{"formula": "BaCaAg2As2", "sg": "P-3m1", "case": "ε_biax = -2% in the (11-20) plane", "xc": "HSE06 hybrid DFT", "theoretical smallest direct gap [eV]": 0.536, "energy relative to the unstrained cell [meV/atom]": 6.795, "mean in-plane stress, positive in tension [GPa]": -2.265}